Computed values

With r2SCAN meta-GGA, we obtain for Ni₂SbTe [Pbcm] an optical reflectivity R at 450 nm of 38 %, an optical reflectivity R at 550 nm of 58 %, an optical reflectivity R at 633 nm of 67 % and an optical reflectivity R at 650 nm of 69 %.

With r2SCAN meta-GGA, we obtain for Sc₅RuAu₄ [P4/mmm] an optical reflectivity R at 450 nm of 34 %, an optical reflectivity R at 550 nm of 40 %, an optical reflectivity R at 633 nm of 44 % and an optical reflectivity R at 650 nm of 46 %.

Calculations on Pt₅GaP [P4/mmm] with r2SCAN meta-GGA yield an optical reflectivity R at 450 nm of 62 %, an optical reflectivity R at 550 nm of 61 %, an optical reflectivity R at 633 nm of 61 % and an optical reflectivity R at 650 nm of 61 %.

With r2SCAN meta-GGA, we obtain for Ca3Rh7Zn2 [R-3m] an optical reflectivity R at 450 nm of 64 %, an optical reflectivity R at 550 nm of 65 %, an optical reflectivity R at 633 nm of 70 % and an optical reflectivity R at 650 nm of 70 %.

Calculations on YPtAl₂ [Cmcm] with r2SCAN meta-GGA yield an optical reflectivity R at 450 nm of 51 %, an optical reflectivity R at 550 nm of 55 %, an optical reflectivity R at 633 nm of 58 % and an optical reflectivity R at 650 nm of 58 %.

With r2SCAN meta-GGA, we obtain for Ca₂Ni₃Zn₂ [C2/m] an optical reflectivity R at 450 nm of 56 %, an optical reflectivity R at 550 nm of 59 %, an optical reflectivity R at 633 nm of 59 % and an optical reflectivity R at 650 nm of 59 %.

With r2SCAN meta-GGA, we obtain for Hf3Au5 [P4/mmm] an optical reflectivity R at 450 nm of 47 %, an optical reflectivity R at 550 nm of 45 %, an optical reflectivity R at 633 nm of 48 % and an optical reflectivity R at 650 nm of 49 %.

With r2SCAN meta-GGA, we obtain for DyPdAl [Pnma] an optical reflectivity R at 450 nm of 54 %, an optical reflectivity R at 550 nm of 58 %, an optical reflectivity R at 633 nm of 59 % and an optical reflectivity R at 650 nm of 60 %.

Calculations on Zr₃Co₂Si₇ [P2/m] with r2SCAN meta-GGA yield an optical reflectivity R at 450 nm of 52 %, an optical reflectivity R at 550 nm of 55 %, an optical reflectivity R at 633 nm of 59 % and an optical reflectivity R at 650 nm of 60 %.

Calculations on YbNi₄Au [F4̄3m] with r2SCAN meta-GGA yield an optical reflectivity R at 450 nm of 60 %, an optical reflectivity R at 550 nm of 64 %, an optical reflectivity R at 633 nm of 65 % and an optical reflectivity R at 650 nm of 66 %.

With r2SCAN meta-GGA, we obtain for HfMnGe [I4/mmm] an optical reflectivity R at 450 nm of 43 %, an optical reflectivity R at 550 nm of 43 %, an optical reflectivity R at 633 nm of 45 % and an optical reflectivity R at 650 nm of 46 %.

With r2SCAN meta-GGA, we obtain for Gd₂FeCoSi₂ [P4̄m2] an optical reflectivity R at 450 nm of 37 %, an optical reflectivity R at 550 nm of 40 %, an optical reflectivity R at 633 nm of 47 % and an optical reflectivity R at 650 nm of 48 %.

With r2SCAN meta-GGA, we obtain for ordered CaRhGe₀.₅Si₀.₅ [P4mm] an optical reflectivity R at 450 nm of 37 %, an optical reflectivity R at 550 nm of 51 %, an optical reflectivity R at 633 nm of 48 % and an optical reflectivity R at 650 nm of 48 %.

With r2SCAN meta-GGA, we obtain for CuAu₆Zn [P4/mmm] an optical reflectivity R at 450 nm of 46 %, an optical reflectivity R at 550 nm of 59 %, an optical reflectivity R at 633 nm of 84 % and an optical reflectivity R at 650 nm of 86 %.

With r2SCAN meta-GGA, we obtain for Hf₂Ni₂Sb [P4/mbm] an optical reflectivity R at 450 nm of 47 %, an optical reflectivity R at 550 nm of 53 %, an optical reflectivity R at 633 nm of 57 % and an optical reflectivity R at 650 nm of 58 %.

With r2SCAN meta-GGA, we obtain for YZn3Ga [I4mm] an optical reflectivity R at 450 nm of 49 %, an optical reflectivity R at 550 nm of 48 %, an optical reflectivity R at 633 nm of 49 % and an optical reflectivity R at 650 nm of 50 %.

Calculations on La₂Ni₂Zn [C2/c] with r2SCAN meta-GGA yield an optical reflectivity R at 450 nm of 58 %, an optical reflectivity R at 550 nm of 57 %, an optical reflectivity R at 633 nm of 58 % and an optical reflectivity R at 650 nm of 58 %.

Calculations on Y₂Ir₂Cu [Immm] with r2SCAN meta-GGA yield an optical reflectivity R at 450 nm of 49 %, an optical reflectivity R at 550 nm of 46 %, an optical reflectivity R at 633 nm of 48 % and an optical reflectivity R at 650 nm of 49 %.

Calculations on YScCu₂ [P4/mmm] with r2SCAN meta-GGA yield an optical reflectivity R at 450 nm of 33 %, an optical reflectivity R at 550 nm of 40 %, an optical reflectivity R at 633 nm of 47 % and an optical reflectivity R at 650 nm of 49 %.

With r2SCAN meta-GGA, we obtain for Sc₂MgAu₄Ga [R3̄m] an optical reflectivity R at 450 nm of 45 %, an optical reflectivity R at 550 nm of 55 %, an optical reflectivity R at 633 nm of 64 % and an optical reflectivity R at 650 nm of 66 %.

Calculations on CuHgCr₄S₈ [F4̄3m] with r2SCAN meta-GGA yield an optical reflectivity R at 450 nm of 35 %, an optical reflectivity R at 550 nm of 30 %, an optical reflectivity R at 633 nm of 33 % and an optical reflectivity R at 650 nm of 32 %.

With r2SCAN meta-GGA, we obtain for Co₂ZnAl₃ [P4/mmm] an optical reflectivity R at 450 nm of 50 %, an optical reflectivity R at 550 nm of 55 %, an optical reflectivity R at 633 nm of 56 % and an optical reflectivity R at 650 nm of 57 %.

Calculations on ordered BaTe₀.₅Se₁.₅ [Immm] with r2SCAN+rVV10 yield an optical reflectivity R at 450 nm of 28 %, an optical reflectivity R at 550 nm of 34 %, an optical reflectivity R at 633 nm of 40 % and an optical reflectivity R at 650 nm of 41 %.

Calculations on Hf₃Pt₁₂Zn [P4/mmm] with r2SCAN meta-GGA yield an optical reflectivity R at 450 nm of 58 %, an optical reflectivity R at 550 nm of 58 %, an optical reflectivity R at 633 nm of 61 % and an optical reflectivity R at 650 nm of 60 %.